Simulation summary

V_O + F near the interface of amorphous HfO2 on single-layer WS2 (1.1 Å into the amorphous HfO2 from interface 1) was studied in r2SCAN+rVV10 (remark: one site in one model; shallow levels aren't counted), where its q (stable for all EF in the 1L-WS2 gap) equals 1 e.